Calculated properties

cleavage of hydrogen from surface-bound SiH2I2, with SiHI2 and H both staying adsorbed, on NbSi2(10-12) terminated by silicon; harmonic transition-state theory on rev-vdW-DF2 (remark: this method missed its lab check on barriers; the barrier may be far too high, as the top wasn't joined to the reactant; it probably has a faster way to split; no saddle, as the path falls straight to the products; further bonds break past the saddle); log10 of the reverse reaction rate per site in s⁻¹ at unit coverages and 300 °C: 7.7
elementary step SiH3CH3(ads) → SiH2CH3(ads) + H(ads) on NiSi(111) terminated by both Ni and Si, at a 1-dimethylamino-2-propoxide precoverage of 1.9 nm⁻², 1.54 nm² cell, dmap: 1-dimethylamino-2-propoxide; harmonic transition-state theory on RPBE//rev-vdW-DF2 (remark: the layer rearranges into a lower form than its reference; the layer has a lower arrangement that the search missed; the saddle has no imaginary mode on a rigid slab; the barrier may be too low, as DFT didn't follow the whole path); log10 of the reverse reaction rate per site in s⁻¹ at unit coverages and 300 °C: -1.0
reaction Al(CH3CH(CH2)CH3)3Cl* + Co(tmeda)Cl* → Co(CH3CH(CH2)CH3)(tmeda)Cl* + Al(CH3CH(CH2)CH3)2Cl* on Al/Co-terminated CoAl(110), tmeda: tetramethylethylenediamine; harmonic transition-state theory on RPBE//rev-vdW-DF2 (remark: a bond is so stretched that an adsorbate may be little more than its pieces; only an estimate, as no saddle converged); log10 of the reverse reaction rate per site in s⁻¹ at unit coverages and 300 °C: -10.5
reaction HI* → H* + I* on Ru(0001) precovered with 1.3 dmpd per nm², 1.59 nm² cell, dmpd: 2,4-dimethylpentadienyl; harmonic transition-state theory on optB88-vdW//rev-vdW-DF2 (remark: the same calculation in rev-vdW-DF2 missed its lab check on clean surfaces' barriers; the saddle is mainly another motion than the bond's breaking); log10 of the reverse reaction rate per site in s⁻¹ at unit coverages and 300 °C: -7.6
reaction Ti(CH3CH(CH3)O)(NH3)* → Ti(CH3CH(CH3)OH)(NH2)* on N/Ti-terminated TiN(100); harmonic transition-state theory on rev-vdW-DF2 (remark: this method missed its lab check on barriers); log10(k_rev/s⁻¹) at 300 °C: 10.3
SiH3CH3* → CH3* + SiH3* on tetragonal MoSi2(112) (Si-terminated) with 1.8 C6H6/nm² preadsorbed, A = 1.65 nm²; harmonic transition-state theory on optB88-vdW//rev-vdW-DF2 (remark: the same calculation in rev-vdW-DF2 missed its lab check on clean surfaces' barriers; an adsorbed state may be short-lived); log10 of the reverse reaction rate per site in s⁻¹ at unit coverages and 300 °C: -7.5
reaction PtO(Cp)* → PtO* + (Cp)* on Pt(111); harmonic transition-state theory on rev-vdW-DF2 (remark: this method missed its lab check on barriers); log10 of the reverse reaction rate per site in s⁻¹ at unit coverages and 300 °C: 4.3
O–H bond scission in adsorbed OH on Ir(211) with an O precoverage of 9.1 × 10^14 cm⁻², A = 1.09 nm²; harmonic transition-state theory on optB88-vdW//rev-vdW-DF2 (remark: the same calculation in rev-vdW-DF2 missed its lab check on clean surfaces' barriers; the layer rearranges into a lower form than its reference; the layer rearranges into a higher form than its reference, and a lower one may exist; the layer has a lower arrangement that the search missed; the search may have missed a lower arrangement of the layer); log10 of the reverse reaction rate per site in s⁻¹ at unit coverages and 300 °C: 8.3
the reaction Al(dmap)I2* → AlI2* + dmap* on Al-terminated NiAl(100), dmap: 1-dimethylamino-2-propoxide; harmonic transition-state theory on rev-vdW-DF2 (remark: this method missed its lab check on barriers; an adsorbate has partly split; close to its periodic image, so may depend on the cell's size); log10 of the reverse reaction rate per site in s⁻¹ at unit coverages and 300 °C: 6.6
dissociation of adsorbed Rh(cod)(Cp) into adsorbed Rh(cyclo[CCHCHCHCH])(cod) and adsorbed H on Rh(100), cod: 1,5-cyclooctadiene; harmonic transition-state theory on r2SCAN+rVV10//rev-vdW-DF2 (remark: the same calculation in rev-vdW-DF2 missed its lab check on barriers; an adsorbate's ring lies on the surface, and has nearly left its metal); log10 of the reverse reaction rate per site in s⁻¹ at unit coverages and 300 °C: -15.9
reaction CH* → C* + H* on Al/Cu-terminated θ-CuAl2(101); harmonic transition-state theory on optB88-vdW//rev-vdW-DF2 (remark: the same calculation in rev-vdW-DF2 missed its lab check on barriers; the surface itself rearranges); log10 of the reverse reaction rate per site in s⁻¹ at unit coverages and 300 °C: 4.6
ring ligand detachment from adsorbed Ru(cyclo[CCHCHCHCH]) to form Ru* and cyclo[CCHCHCHCH]* on the mixed Al–Ru termination of RuAl(110); harmonic transition-state theory on RPBE//rev-vdW-DF2 (remark: no saddle, and the path may rise further); log10 of the reverse reaction rate per site in s⁻¹ at unit coverages and 300 °C: 6.0
reaction SiH4* + F* → SiH3* + HF* on Si-terminated IrSi(011) (axes b < a < c) precovered with 5.1 F per nm², A = 1.57 nm²; harmonic transition-state theory on r2SCAN+rVV10//rev-vdW-DF2 (remark: the same calculation in rev-vdW-DF2 missed its lab check on clean surfaces' barriers; the barrier may be too high, as the path starts above the reactants' lowest state; DFT didn't follow the whole path); log10 of the reverse reaction rate per site in s⁻¹ at unit coverages and 300 °C: -6.9
reaction Ti(CH2)(CH3)Cp2* → Ti(CH3)Cp2* + CH2* on Si/Ti-terminated Ti5Si3(0001); harmonic transition-state theory on r2SCAN+rVV10//rev-vdW-DF2 (remark: the same calculation in rev-vdW-DF2 missed its lab check on barriers; run without spin, with rev-vdW-DF2's change with spin added; the program warned about an electronic state; an adsorbate's ring lies on the surface, and has nearly left its metal; the barrier may be far too high, as the path may not begin at the reactant's lowest pose); log10 of the reverse reaction rate per site in s⁻¹ at unit coverages and 300 °C: -14.6
reaction SiH3CH3* → CH3* + SiH3* on the Co/Si termination of CoSi(100) precovered by iPr-amd at 1.3 per nm², 1.56 nm² cell, iPr-amd: N,N'-diisopropylacetamidinate; harmonic transition-state theory on optB88-vdW//rev-vdW-DF2 (remark: the same calculation in rev-vdW-DF2 missed its lab check on clean surfaces' barriers; the barrier may be too high, as the path starts above the reactants' lowest state); log10 of the reverse reaction rate per site in s⁻¹ at unit coverages and 300 °C: 2.6; log10(reaction probability per collision from the gas) at 300 °C, site blocking by the layer ignored: -4.6
SiH3Cl(ads) → SiH3(ads) + Cl(ads) on Mo3Si(110) (Si termination, I precoverage 5.9 nm⁻²), A = 1.35 nm²; harmonic transition-state theory on rev-vdW-DF2 (remark: this method missed its lab check on clean surfaces' barriers; an adsorbed state may be short-lived); log10 of the reverse reaction rate per site in s⁻¹ at unit coverages and 300 °C: 10.4